Fr2AsOF5 (I4mm), (100) surface, 6.4 Å film; HISS; calculated minimum vertical band gap: 6.087 eV
Pb4SnSSe4 (I4/m), (100) surface, 14.3 Å film; N12-SX; calculated minimum vertical band gap: 0.911 eV
tetragonal AlCaSi (100) surface (I4_1md), 4.2 Å film; HSE (remark: doubtful); calculated minimum vertical band gap: 0.282 eV
tetragonal ordered CdS0.2Se0.8 (100) surface (I-4), 14.3 Å film; HISS; calculated minimum vertical band gap: 1.767 eV
BaBF5 (Pmn21); HSE; calculated minimum vertical band gap: 9.868 eV
tetragonal Hg3S4Sn (100) surface (I-42m), 12.0 Å film; HSE; calculated minimum vertical band gap: 1.303 eV
cubic SnTe (11-20) surface, 4.4 Å film; vdW-DF2; calculated minimum vertical band gap: 0.748 eV; vs experiment: bulk SnTe (NaCl type, Fm-3m): band gap 0.18 eV (300 K)
monoclinic ordered Sb2SSe0.5Te1.5 (Cm), sheet, 1 layer; HSE06+D3(BJ); calculated minimum vertical band gap: 1.377 eV; directional harmonic mean hole mass ⟨1/mh*⟩⁻¹: 0.552 m₀
monoclinic ordered Ga0.6Al0.4P0.8Sb0.2 (010) surface (Cm), 3.9 Å film; GGA-PBEsol; calculated minimum vertical band gap: 1.815 eV
trigonal BeCl6SbTl (P3), sheet, 1 layer; HSE12s; calculated minimum vertical band gap: 4.030 eV; directional harmonic mean hole mass ⟨1/mh*⟩⁻¹: 2.075 m₀
rhombohedral HgS3Zn2 (R3m); r2SCAN+SOC; calculated minimum vertical band gap: 1.122 eV
Ga3AlBAs5 (Cm), (010) surface, 5.8 Å film; WC (remark: doubtful: the gap is so narrow that the bands may be crossed or inverted); calculated minimum vertical band gap: 0.396 eV